Benchmark for PbFCl-type GdOBr (P4/nmm)

Lattice constant a. Calculations give 3.9 Å with DFT (PBE). In the lab it is 3.895 Å.

Lattice constant c. Calculations give 9.137 Å with DFT (PBE). In the lab it is 8.116 Å.